First-principles data

| Compound | Case | Method | Remark | ¹⁷O hyperfine coupling (Axx + Ayy + Azz)/3 [MHz] | Anisotropic part b of the ¹⁷O hyperfine interaction (A∥ = a_iso + 2b) [MHz] | ¹⁷O nuclear quadrupole coupling e²Qq/h [MHz] | Spin density integrated over the atom's Voronoi cell [electrons] |
|---|---|---|---|---|---|---|---|
| zircon-type hafnium silicate | nearest-neighbor F(O)–V(O) pair, charge 0, spin 1/2, about Cs symmetry, nucleus: O with 1 Si at 1.69 Å and 2 Hf at 2.11 to 2.25 Å, 1.69 Å from the atom with the most spin, mean of 2 alike | PBEsol on HSE06 geometries | this charge is never the stable one | -1.44 | -3.24 | -3.02 | 0.024 |
| monoclinic zirconia | Mo(Zr), charge +1, spin 1/2, about C1 symmetry, nucleus: O with 3 Zr at 2.17 to 2.29 Å, 1 Mo at 2.19 Å and 1 O at 2.43 Å, 2.19 Å from the atom with the most spin | DD-PBE0 on HSE06 geometries | - | 1.66 | -2.38 | -1.99 | 0.008 |